Computed values

Crystal; Space group; Case; Functional; Remark; Work function Φ [eV]; measured
Pt2Si3 (0001); No. 194; slab thickness = 18.2 Å; LDA; -; 4.56; -
MoWSi4; -; (010)-oriented film, ~8 Å thick ({001} of the parent tetragonal lattice), outermost Si replaced by As; PW91; doubtful; 4.81; -
TiNbGe2; Cmmm; (010) surface, 9.4 Å film; GGA-PBE; -; 3.87; -
TaC; P63mc; (11-20) surface, 6.9 Å film; GGA-PBE; -; 4.32; TaC (Fm-3m): work function 3.93 eV (298 K)
Sc2CO (10-10); No. 166; slab thickness = 3.7 Å; r²SCAN; -; 3.26; -
HfZrN2; P4/mmm; (110) surface, 9.1 Å film; GGA-PBE; -; 2.17; -
Ti2CSi; P21/m; (100) surface, 14.0 Å film; GGA-PBE; -; 3.53; -
ZnPtZr4 (100); No. 12; slab thickness = 16.1 Å; GGA-PBE; doubtful: the cell's symmetry or starting geometry may have kept it from a lower structure; 3.16; -